DFT results

compound, space group, experiment, method, double refraction, refractive index
NaSrVF6, P212121, -, "HSE06, on the structure from r2SCAN+U, of the electrons alone, at long wavelengths", 0.004, 1.437
Ruddlesden-Popper Ba2SnO4, I4/mmm, -, "HSE06, of the electrons alone, at long wavelengths", 0.025, 1.951
cubic ordered Mg0.75Hg0.25Te, P-43m, -, "r2SCAN, of the electrons alone, at long wavelengths", 0.000, 2.508
orthorhombic AgC3N4H2, Pna21, -, "r2SCAN, of the electrons alone, at long wavelengths", 0.368, 1.843
monoclinic Hf3TiSn4O12, Pm, -, "r2SCANh, of the electrons alone, at long wavelengths", 0.122, 2.293
tetragonal ordered Mg0.25Zn0.75Te, I-42m, -, "HSEsol, of the electrons alone, at long wavelengths", 0.002, 2.601
orthorhombic MoO3, Pbcn, MoO3 (Pnma): refractive index 2.3, "HSE06, of the electrons alone, at long wavelengths", 0.412, 2.148
tetragonal La2O2Te, I4/mmm, -, "r2SCAN, of the electrons alone, at long wavelengths", 0.188, 2.486
Y3GaO6, Cmc21, -, "HSE06, of the electrons alone, at long wavelengths", 0.036, 1.911
Mn3Ta2O8, I41/a, -, "HSE06, on the structure from r2SCAN+U, of the electrons alone, at long wavelengths", 0.021, 2.106
tetragonal BaSrTi2O6, P4/mmm, "Ba0.5Sr0.5TiO3 (alloy, cubic perovskite, Pm-3m): refractive index 2.19 (at 850 nm, 298 K, average over 800-900 nm, polycrystalline PLD film on quartz, transmittance)", "r2SCANh, of the electrons alone, at long wavelengths", 0.002, 2.328
Sr4CaO5, I4/m, -, "r2SCAN0, of the electrons alone, at long wavelengths", 0.001, 1.797
rhombohedral Li7BiO6, R3, -, "r2SCANh, of the electrons alone, at long wavelengths", 0.062, 1.794
Mg5Se4S, I-4m2, -, "HSEsol, of the electrons alone, at long wavelengths", 0.001, 2.049
triclinic ordered Hf0.875Ti0.125O2, P-1, -, "r2SCANh, of the electrons alone, at long wavelengths", 0.083, 2.135
triclinic Ca5Ge3O11, P-1, -, "r2SCANh, of the electrons alone, at long wavelengths", 0.029, 1.745